Calculated properties

A surface Cu atom (bonded to 9 Cu, and to N of the adsorbate; 0.3 Å above the adsorbate-free surface's top heavy atom; Cu-Cu 2.53 to 2.67 Å, Cu-adsorbate N 2.10 Å; one of 2 alike) beside intact adsorbed W(NtBu)2(NMe2)2 on bare Cu(111) (coverage 0.67 per nm²) was studied in r2SCAN on r2SCAN+rVV10 geometries, where its Cu Bader charge (ground state) equals 0.09 e and its QTAIM charge of Cu in the presence of the core hole, including the hole's charge equals 0.58 e.